Calculated properties

substitutional W impurity at a lattice site 1.2 Å beneath the (110) surface of Rh | BEEF-vdW on rescaled rev-vdW-DF2 geometries (remark: the same calculation in rev-vdW-DF2 missed its lab check on pure metals) | substitutional energy of W at the Rh site (μ_W and μ_Rh from the pure solids) -1.18 eV | ΔE<sub>seg</sub> (this site minus the equivalent site at 5.2 Å depth) -0.13 eV
[WO<sub>2</sub>F(OH)<sub>2</sub>(H<sub>2</sub>O)]⁻(aq), singlet state, distorted octahedral geometry | ωB97M-V/SMD//B3LYP-D4 with no outer waters | WBO(W–F) 0.42 | lowest W–oxo Wiberg bond index 1.59 | highest W–oxo Wiberg bond order 1.60 | WBI(W–OH) 0.71 | W–OH2 Wiberg bond index 0.15
AlCl3 adsorbed on amorphous SiO2 with 4.1 F per nm², coverage 0.69 per nm², intact | ωB97M-V//r²SCAN+rVV10 (remark: not checked against measurements; one small patch, and a learned potential made the glass; the surface is metastable, as it has a lower form) | binding energy relative to ½ Al<sub>2</sub>Cl<sub>6</sub> (negative = more stable than ½ Al<sub>2</sub>Cl<sub>6</sub>) -0.20 eV
bixbyite In<sub>2</sub>O<sub>3</sub>, chromium substitutional on indium, at the In site with 6 O neighbors (average distance 2.18 Å), spin moment 2 μB in the +1 charge state and 3 μB in the 0 charge state, with the +1 charge state in a metastable structure | HSE06 hybrid DFT (remark: the host also self-traps holes; such energies were too low in their lab check) | vertical optical emission energy, defect to valence band, charge 0 before capture 0.14 eV | E<sub>abs</sub> for hole photoemission to the valence band from q = +1 (vertical) 1.93 eV
amorphous In-Ga-Zn oxide (In:Ga:Zn = 4:2:3), In atom (neighbours O at 2.15, 2.17, 2.27, 2.28 and 2.31 Å; H at 1.80 Å; nearest metal In at 3.04 Å; 1.8 Å from the defect) at interstitial H (charge -1; as H on metal; nearest metals In at 1.8 Å, Zn at 2.3 Å, In at 2.8 Å, Zn at 3.0 Å and Zn at 3.1 Å) | HSE06 ΔSCF on r²SCAN geometries (remark: not checked against measurements; a learned potential made the glass; usually not the lowest form at this charge; without the cell's charged background, about 0.2 eV higher per unit of positive charge) | In 3d core-level binding energy shift relative to the In average in the defect-free film -0.12 eV
Pd<sub>2</sub>Si in P-62m, No. 189, off-stoichiometric, +0.2 at.% Pd | r²SCAN + transition-state theory with r²SCAN vibrations (remark: this method missed its lab check on diffusion in compounds; the vibrations may not be converged with the k-points; may not be converged with the cell's size; the crystal distorts easily, so it may depend on the cell; may be far off, as the crystal is nearly unstable; a lower path may exist) | log10 of the mass-transport (not tracer) diffusion coefficient of whole formula units in cm²/s at 100 °C along the c axis -14.2 | log10 of the mass-transport (not tracer) diffusion coefficient of whole formula units in cm²/s at 300 °C along the c axis -10.8 | log10 of the mass-transport (not tracer) diffusion coefficient of whole formula units in cm²/s at 400 °C along the c axis -9.9 | D<sub>0</sub>,c(formula unit), net transport, not tracer 2e-05 cm²/s
dissociative electron attachment to gas-phase GeHBr<sub>3</sub> yielding GeHBr<sub>2</sub>⁻ + Br | PBE0-D3(BJ)//ωB97X-D3(BJ) (remark: not checked against measurements) | 0 K thermochemical threshold energy 0.22 eV
amorphous InGaZnO4 | r2SCAN meta-GGA (remark: a learned potential made the glass) | fraction of 3-fold coordinated Zn atoms 2 % | fraction of 4-fold coordinated Zn atoms 71 % | fraction of 5-fold coordinated Zn atoms 25 % | fraction of 6-fold coordinated Zn atoms 2 %